First-principles data

We ran r²SCAN on HSE06 geometries on a complex of a substitutional O impurity at the N site and a substitutional Ti impurity at the Al site (ON–TiAl) in wurtzite aluminum nitride in P6_3mc, No. 186 (charge 0, spin 1, about Cs symmetry, nucleus: Al with 4 N at 1.84 to 1.91 Å, 3.15 Å from the atom with the most spin, mean of 2 alike) (remark: the isotropic part lacks core polarization) and found that its isotropic ²⁷Al HFCC is 7.66 MHz and its ²⁷Al anisotropic hyperfine constant b (A∥ = a + 2b) is 0.66 MHz.
We ran DD-PBE0 on HSE06 geometries on a substitutional Be impurity at the Al site (BeAl) in alpha-alumina (charge +1, spin 1, about C1 symmetry, nucleus: Al with 6 O at 1.84 to 2.02 Å, 1.98 Å from the atom with the most spin) (remark: the isotropic part lacks core polarization) and found that its isotropic ²⁷Al HFCC is -12.0 MHz and its ²⁷Al anisotropic hyperfine constant b (A∥ = a + 2b) is -0.48 MHz.
When Al on Ge's site next to Al on Ge's site in rutile GeO2 in P42/mnm (charge -1, spin 1/2, about Cs symmetry, nucleus: Al with 6 O at 1.84 to 2.01 Å, part of the defect, 2.01 Å from the atom with the most spin) is calculated with HSE (remark: the isotropic part lacks core polarization), the isotropic ²⁷Al HFCC is -12.8 MHz and the ²⁷Al anisotropic hyperfine constant b (A∥ = a + 2b) is 0.95 MHz.